We ran PBEsol+SOC on RuNi (space group R-3m) and found that its theoretical band gap is 0.00 eV.
We ran DFT-HSE06 on SnHgLi2SeTe3 (space group Cm) (+1.6% [010] uniaxial strain) and found that its theoretical direct band gap is 1.186 eV, its E_strain is 1.079 meV/atom and its applied uniaxial stress (σ > 0 for tension) is 0.693 GPa.
When Al3CoLa3Si2 (space group P-62m) is calculated with MS1, the density of electronic states g(E) within roughly 0.2 eV on either side of the Fermi level is 0.347 states/eV per atom.
We ran RPA@r²SCAN on GaRuY (space group P-6m2) and found that its heat of formation is -0.50 eV atom⁻¹.
When In3Y6PN2 (space group C2/m) (lattice parameters set to Sc6In3PN2 values) is calculated with r²SCAN+SOC, the density of electronic states g(E) within roughly 0.4 eV on either side of the Fermi level is 0.391 states/eV per atom.
When NbTi2W6Ta3 (space group Immm) is calculated with DFT-r2SCAN (remark: without LO-TO splitting), the highest optical phonon frequency at Γ is 282 cm⁻¹.
We ran vdW-DF3-opt2 on Ti2Hf2CN3 (space group P4mm) and found that its cell volume per atom is 10.8 Å³/atom.
When Ni2Ru2GeSi (space group P4mm) is calculated with LAK, the magnetization M is 0.60 μB per atom.
When Sr2SnSe3 (space group P-3m1) is calculated with PET-OMat-S (machine-learned potential) (remark: without LO-TO splitting), the highest optical phonon frequency at Γ is 174 cm⁻¹.
When BaSrAuP (space group F-43m) is calculated with DFT-PBEsol, the theoretical direct band gap is 0.805 eV.
We ran WC on KBiO2 (space group C2/c) (remark: doubtful: it includes the strain energy of another functional's geometry) and found that its heat of formation is -1.36 eV atom⁻¹.
We ran rSCAN on NiIrLa (space group P-6m2) (remark: doubtful: the average over energy may be far from the value at the Fermi level itself, and can even change the other way) and found that its density of electronic states g(E) within roughly 0.2 eV on either side of the Fermi level is 0.592 states/eV per atom.
When Mo2WTa3 (space group P4/mmm) is calculated with r²SCAN+rVV10, the density of electronic states g(E) within roughly 0.2 eV on either side of the Fermi level is 0.719 states/eV per atom.
We ran DFT-PBEsol on CaIn2O4 (space group Fd-3m) and found that its static dielectric constant κ is 9.9.
We ran DFT-PBEsol on BiHgLiF6 (space group P3) (-0.5% [0001] uniaxial strain) and found that its cell volume per atom is 12.2 Å³/atom.
When CsRbBr2 (space group P4/mmm) is calculated with HSE06+BSE, the n(589 nm) with excitonic effects is 1.901.
When BaAlAu2Zn (space group I-4m2) (on the lattice of BaMgAu2Zn) is calculated with DFT (LDA), the theoretical band gap is 0.00 eV.
We ran rev-vdW-DF2 on Zn4MgSe3Te2 (space group R3m) (-1% (0001) biaxial strain) and found that its theoretical band gap is 0.46 eV.
When SnTlF3 (space group R-3) is calculated with DFT-HSE06, the theoretical direct band gap is 4.468 eV.
We ran RPA@r²SCAN on CoRhTa (space group P63/mmc) and found that its heat of formation is -0.32 eV atom⁻¹.
We ran HSEsol on CuRu2W (space group Fm-3m) and found that its theoretical band gap is 0.00 eV.
When Nb3Ir (space group Pm-3n) (+1% biaxial strain in the (001) plane) is calculated with DFT-r2SCAN, the density is 11.29 g/cm^3, the mean nearest-neighbor separation is 2.658 Å, the distance from niobium to the closest atom in its first coordination shell is 2.561 Å, the largest Nb–ligand distance in the first coordination shell is 3.177 Å and the ε⊥ (normal to the (001) plane) is -0.542 %. In the lab, unstrained Nb3Ir (Pm-3n) shows a density of 11.52 g/cm³.
We ran DFT-PBEsol on Cd3Be2STe4 (space group Imm2) (remark: without LO-TO splitting) and found that its highest optical phonon frequency at Γ is 526 cm⁻¹.
When V2CaO6 (space group C2/m) is calculated with CHGNet 0.3.0 (machine-learned potential), the cell volume per atom is 16.0 Å³/atom.
When Ga2In2Se2STe (space group Cm) is calculated with HSE06+D3(BJ), the directionally averaged hole effective mass (harmonic mean) is 0.280 m0, the arithmetic mean of the Voigt and Reuss shear moduli is 20.08 GPa, the VRH Young's modulus is 50.42 GPa, the highest phonon frequency at q = 0 for the cell used in the calculation is 311.4 cm⁻¹, the mixing enthalpy with respect to Cm In2Ga2Se3Te and Cm In2Ga2S3Te is 9.904 meV/atom and the ν_VRH is 0.256.
We ran DFT (LDA) on NbRuNiAl (space group I-4m2) and found that its cell volume per atom is 13.5 Å³/atom.
We ran DFT-PBEsol on TiRhPtAu (space group Pmmm) (remark: without LO-TO splitting) and found that its highest optical phonon frequency at Γ is 212 cm⁻¹.
When TaCs3S2Se2 (space group Fmm2) (+2% (001) biaxial strain) is calculated with DFT-HSE06, the theoretical band gap is 3.39 eV.
We ran r²SCAN+D3(BJ) on LuFClI (space group R3m) and found that its theoretical direct band gap is 3.387 eV.
We ran PET-MAD-S 1.6 (machine-learned potential) on GaB2NSb2 (space group P3m1) and found that its cell volume per atom is 16.2 Å³/atom.
When Ga2Mn2Y (space group I4/mmm) is calculated with DFT-HSE06 (remark: not the ground state), the minimum optical phonon frequency ω_min at the Γ point (imaginary modes negative) is 116.0 cm⁻¹.
When La3BiS3 (space group C2/m) is calculated with DFT-r2SCAN, the theoretical direct band gap is 1.297 eV.